Computed values

We ran PBEsol on rescaled r2SCAN geometries on cleavage through a sheet of Ta on Co sites in the (111) plane of CoSi2 [Fm-3m] (fluorite-type structure, 2.05 Ta per nm² or 1 per 4 primitive cells of the plane, neutral cell, cut between atomic planes 1.53 Å apart, with Si outermost on both sides) (remark: not checked against measurements) and found that its change in the rigid work of separation per Ta atom (from the pure crystal's) is -0.36 eV, its peak traction (in rigid separation, estimated at r2SCAN's peak opening) is 28.5 GPa and its relative change in the peak traction (from the pure crystal's, estimated at r2SCAN's peak opening) is -2.3 %.